{"formula": "Se_S + V_S (same atomic plane) in a free-standing 2H-MoS2 ML", "xc": "rev-vdW-DF2", "remark": "not checked against measurements", "pairing energy for neutral defects (positive = bound) [eV]": 0.01}
{"formula": "tantalum substituted on the Hf sublattice and paired with a neighbouring S vacancy in free-standing 1T-HfS2 monolayer", "xc": "r2SCAN+rVV10", "remark": "depends on the cell's size; not checked against measurements", "pairing energy for neutral defects (positive = bound) [eV]": 0.30}